Calculated properties

Rb2HfBr5F (I4mm) / r2SCAN+rVV10 shifted to the HSE06 gap / onset of direct absorption at 1 per μm 4.56 eV / theoretical onset above band gap 0.31 eV / onset of direct absorption at 10 per μm 4.87 eV / direct absorption at 589 nm 0.00 per μm / efficiency of an ideal solar cell 0.5 μm thick by direct absorption 0.0 %
Cs2TlCrCl6 (Fm-3m) / HSE06 / theoretical band gap 3.2 eV
C22H14Br2F4N6O2Zn (C2) / r2SCAN+rVV10 / mean Bader charge (F) -0.69 e
La2CuAl6Si4 (R-3m) / r2SCAN / shear modulus 53.7 GPa / Young's modulus 133 GPa / Poisson ratio 0.24 / density 3.87 g/cm³ / hydrostatic bulk modulus 84.5 GPa / universal anisotropy index 0.29